* amorphous InGaZnO<sub>4</sub> (a-InGaZnO<sub>4</sub>), O atom (bonded to 3 Ga; 2.84 Å from the defect) at an O vacancy holding one H (charge -1; as H on metal; the missing O was bonded to 2 Ga and 1 Zn; nearest metals Ga at 1.9 Å, Zn at 2.5 Å, Ga at 2.9 Å, Ga at 3.1 Å and In at 3.6 Å): LAK on r2SCAN geometries (remark: such values missed their lab check; a learned potential made the glass; metals trap two of the electrons, and in HSE06 such forms are almost never as stable as charge +1; includes a lasting rearrangement of the glass) nuclear quadrupole coupling constant C_Q of ¹⁷O 4.40 MHz